Simulation summary

Within HSE03+SOC, a two-dimensional (2D) nanosheet of SiTe (space group P-3m1, #164) (1L nanosheet) is found to have an ionization energy of 3.8 eV.